First-principles data

1. C$_6$O$_3$N$_6$ (P2$_1$, No. 4): at 0 K, r2SCAN+rVV10 maximum clamped Pockels coefficient r^S 0.76 pm/V, max. n³r^S 4.5 pm/V, clamped n³r/ε in the optimal direction (ε parallel to the applied field) 1.66 pm/V
2. ZnAlON (Pca2$_1$, No. 29): at 0 K, r2SCAN+rVV10 maximum clamped Pockels coefficient r^S 1.87 pm/V, max. n³r^S 15.8 pm/V, clamped n³r/ε in the optimal direction (ε parallel to the applied field) 1.61 pm/V
3. Cs6PbSe4 (P63mc): at 0 K, r2SCAN+rVV10 maximum clamped Pockels coefficient r^S 3.44 pm/V, constant-strain EO figure of merit n³r in the most favorable direction 28.6 pm/V, maximum clamped EO figure of merit n³r/ε$_r$ (ε$_r$ in the field direction) 3.21 pm/V
4. MgP4O6Cl10 (P-1): at 0 K, the Pockels tensor maximum clamped Pockels coefficient r^S 0.00 pm/V, clamped n³r/ε in the optimal direction (ε parallel to the applied field) 0.00 pm/V, max. n³r^S 0.00 pm/V
5. defect chalcopyrite ZnGa2S4 (I-4): at 0 K, r2SCAN maximum clamped Pockels coefficient r^S 2.87 pm/V, maximum clamped EO figure of merit n³r/ε$_r$ (ε$_r$ in the field direction) 4.34 pm/V, constant-strain EO figure of merit n³r in the most favorable direction 37.1 pm/V
6. Rb$_2$PbO$_3$ (Cmc2$_1$, No. 36): at 0 K, r2SCAN+rVV10 maximum clamped Pockels coefficient r^S 2.71 pm/V, max. n³r^S 17.0 pm/V, clamped n³r/ε in the optimal direction (ε parallel to the applied field) 2.22 pm/V
7. Nd$_3$AgSiSe$_7$ (P6$_3$, No. 173): at 0 K, r2SCAN maximum clamped Pockels coefficient r^S 0.96 pm/V, clamped n³r/ε in the optimal direction (ε parallel to the applied field) 1.27 pm/V, max. n³r^S 20.5 pm/V
8. BeAl$_2$SiN$_4$ (I-42m, No. 121): at 0 K, r2SCAN+rVV10 maximum clamped Pockels coefficient r^S 0.78 pm/V, max. n³r^S 6.9 pm/V, clamped n³r/ε in the optimal direction (ε parallel to the applied field) 0.80 pm/V
9. urea (CH$_4$ON$_2$): at 0 K, r2SCAN+rVV10 maximum clamped Pockels coefficient r^S 0.43 pm/V, max. n³r^S 1.5 pm/V, clamped n³r/ε in the optimal direction (ε parallel to the applied field) 0.46 pm/V
10. CdZnGe2P4 (I-4): at 0 K, r2SCAN+rVV10 maximum clamped Pockels coefficient r^S 3.80 pm/V, constant-strain EO figure of merit n³r in the most favorable direction 133.6 pm/V, maximum clamped EO figure of merit n³r/ε$_r$ (ε$_r$ in the field direction) 10.55 pm/V
11. KTaB$_2$O$_6$ (Pmn2$_1$, No. 31): at 0 K, r2SCAN maximum clamped Pockels coefficient r^S 1.69 pm/V, maximum clamped EO figure of merit n³r/ε$_r$ (ε$_r$ in the field direction) 0.79 pm/V, constant-strain EO figure of merit n³r in the most favorable direction 8.8 pm/V
12. GaP: at 0 K, r2SCAN maximum clamped Pockels coefficient r^S 1.61 pm/V, clamped n³r/ε in the optimal direction (ε parallel to the applied field) 4.06 pm/V, max. n³r^S 46.2 pm/V
13. RbBa$_2$P$_5$O$_{15}$ (Pc, No. 7): at 0 K, r2SCAN+rVV10 maximum clamped Pockels coefficient r^S 0.96 pm/V, max. n³r^S 3.9 pm/V, clamped n³r/ε in the optimal direction (ε parallel to the applied field) 0.57 pm/V
14. RbLiTiF6 (P21/c): at 0 K, the Pockels tensor maximum clamped Pockels coefficient r^S 0.00 pm/V, constant-strain EO figure of merit n³r in the most favorable direction 0.0 pm/V, maximum clamped EO figure of merit n³r/ε$_r$ (ε$_r$ in the field direction) 0.00 pm/V
15. Pb(SeH)I (P63mc): at 0 K, r2SCAN+rVV10 maximum clamped Pockels coefficient r^S 15.34 pm/V, max. n³r^S 193.9 pm/V, clamped n³r/ε in the optimal direction (ε parallel to the applied field) 11.42 pm/V
16. Ba2NdAlO5 (P21): at 0 K, r2SCAN+rVV10 maximum clamped Pockels coefficient r^S 4.75 pm/V, constant-strain EO figure of merit n³r in the most favorable direction 34.3 pm/V, clamped n³r/ε in the optimal direction (ε parallel to the applied field) 1.20 pm/V
17. Ag$_2$O$_3$ (Fdd2, No. 43): at 0 K, r2SCAN maximum clamped Pockels coefficient r^S 4.25 pm/V, clamped n³r/ε in the optimal direction (ε parallel to the applied field) 11.31 pm/V, max. n³r^S 112.3 pm/V
18. Ba$_2$TiOF$_6$ (Cc, No. 9): at 0 K, r2SCAN maximum clamped Pockels coefficient r^S 24.13 pm/V, maximum clamped EO figure of merit n³r/ε$_r$ (ε$_r$ in the field direction) 10.01 pm/V, constant-strain EO figure of merit n³r in the most favorable direction 129.9 pm/V
19. BaSn2O3 (C2/c): at 0 K, the Pockels tensor maximum clamped Pockels coefficient r^S 0.00 pm/V, clamped n³r/ε in the optimal direction (ε parallel to the applied field) 0.00 pm/V, max. n³r^S 0.00 pm/V
20. In$_3$PS$_3$ (Pmn2$_1$, No. 31): at 0 K, r2SCAN maximum clamped Pockels coefficient r^S 6.95 pm/V, maximum clamped EO figure of merit n³r/ε$_r$ (ε$_r$ in the field direction) 7.57 pm/V, constant-strain EO figure of merit n³r in the most favorable direction 107.9 pm/V
21. CaAgPO$_4$ (Cmcm, No. 63): at 0 K, the Pockels tensor maximum clamped Pockels coefficient r^S 0.00 pm/V, maximum clamped EO figure of merit n³r/ε$_r$ (ε$_r$ in the field direction) 0.00 pm/V, constant-strain EO figure of merit n³r in the most favorable direction 0.0 pm/V
22. chalcopyrite BeSnAs$_2$ (I-42d, No. 122): at 0 K, r2SCAN maximum clamped Pockels coefficient r^S 1.38 pm/V, clamped n³r/ε in the optimal direction (ε parallel to the applied field) 4.20 pm/V, max. n³r^S 55.3 pm/V
23. Ba(SH)I (P63mc): at 0 K, r2SCAN+rVV10 maximum clamped Pockels coefficient r^S 4.20 pm/V, max. n³r^S 24.2 pm/V, clamped n³r/ε in the optimal direction (ε parallel to the applied field) 3.95 pm/V
24. BiAs$_2$S$_4$ (P1, No. 1): at 0 K, r2SCAN+rVV10 maximum clamped Pockels coefficient r^S 17.88 pm/V, max. n³r^S 562.8 pm/V, clamped n³r/ε in the optimal direction (ε parallel to the applied field) 21.12 pm/V